According to optB88-vdW//rev-vdW-DF2, the surface reaction CH3C(O)2CHC(CH3)O(ads) + O(ads) → CH3C(O)2CHC(CH2)O(ads) + OH(ads) on Mo(111) (remark: the same calculation in rev-vdW-DF2 missed its lab check) has an activation barrier from the separately adsorbed reactants of 0.60 eV.
At the rev-vdW-DF2 level, the reaction Cu(P(CH3)3)(acac)* + H* → Cu(P(CH3)3)* + Hacac* on Al-terminated θ-CuAl2(001) (Hacac: acetylacetone (enol), acac: acetylacetonate) (remark: this method missed its lab check; a bond is so stretched that an adsorbate may be little more than its pieces; the barrier may be far too high, as the path may not begin at the reactant's lowest pose; probably too high; only an estimate, as no saddle converged) shows an activation barrier from the separately adsorbed reactants of 1.76 eV.
According to optB88-vdW//rev-vdW-DF2, the reaction of adsorbed H2O with adsorbed I to give adsorbed HI and adsorbed OH on Ni-terminated δ-Ni2Si(100), indexed with b < a < c (remark: the same calculation in rev-vdW-DF2 missed its lab check) has an activation barrier from the separately adsorbed reactants of 1.23 eV.
At the RPBE//rev-vdW-DF2 level, the surface reaction CCCHCHCHO(ads) + O(ads) → CCCHCCHO(ads) + OH(ads) on Cu(111) shows an activation barrier from the separately adsorbed reactants of 1.12 eV.